Computed values

r2SCAN gives a (0001)-oriented Hf$_{6}$ON surface (space group R$\bar{3}$) a surface formation energy of 2.0 J/m^2.

r2SCAN gives a (211)-oriented InHf$_{3}$N surface (space group Pm$\bar{3}$m) a surface formation energy of 1.7 J/m^2.

r2SCAN gives the (11-1) surface of Pd4AuB (space group C2/m) a surface formation energy of 1.6 J/m^2.

r2SCAN gives a (10$\bar{1}$0)-oriented NiHf$_{6}$Sb$_{2}$ surface (space group P$\bar{6}$2m) (spin-paired calculation) a surface formation energy of 1.7 J/m^2.

r2SCAN+rVV10 gives the (311) surface of In7GaAs8 (space group F-43m) a surface formation energy of 0.8 J/m^2.

r2SCAN gives the (210) surface of TlAgS (space group Pnma) a surface formation energy of 0.3 J/m^2.

r2SCAN predicts that a (112)-oriented MoCa$_{3}$O$_{6}$ surface (space group P2$_{1}$/c) has a surface formation energy of 1.0 J/m^2.

r2SCAN+rVV10 predicts that a (01$\bar{1}$2)-oriented Ti$_{4}$ZrSr$_{5}$O$_{15}$ surface (space group R$\bar{3}$m) (remark: may be polar) has a surface formation energy of 2.1 J/m^2.